Computed values

Calculations on Mo thermal ALD on a substrate of Mo(110) (pulse sequence: Mo((CH3)3CN)2Cl2, Al(CH3)3) (doses: 10 Pa for 2 s then 100 Pa for 10 s, with 5 s purges) with a mean-field microkinetic model on optB88-vdW//rev-vdW-DF2 (worse than guessing on published processes) (remark: this model missed its lab check; the model has no sink for the precursor's carbon, so any that stays limits growth; saturation is unsure, as dense layers rebuild the surface; no growth of Mo, with solid C favoured; that may be false, as this functional puts deposition too far uphill) yield a net Mo growth per cycle (100 °C) of 0.00 atoms/nm², a net Mo growth per cycle (200 °C) of 0.00 atoms/nm², a net Mo growth per cycle (300 °C) of 0.00 atoms/nm² and a net Mo growth per cycle (400 °C) of 0.00 atoms/nm².

With a mean-field microkinetic model on rev-vdW-DF2 (worse than guessing on published processes), we obtain for thermal ALD of MoSi2 on Si-terminated tetragonal MoSi2(112) from Mo((CH3)3CN)2(N(CH3)2)2, then SiH3CH3 (doses: 10 Pa for 2 s then 100 Pa for 10 s, with 5 s purges) (remark: this model missed its lab check; growth from the precursor alone may be false; the model has no sink for the precursor's carbon, so any that stays limits growth; saturation is unsure, as dense layers rebuild the surface; no growth of MoSi2, with solid Si3N4 favoured; that may be false, as this functional puts deposition too far uphill) a net Mo growth per cycle (200 °C) of 0.0050 atoms/nm², a net Si growth per cycle (200 °C) of 0.010 atoms/nm², a net Mo growth per cycle (400 °C) of 0.034 atoms/nm² and a net Si growth per cycle (400 °C) of 0.067 atoms/nm².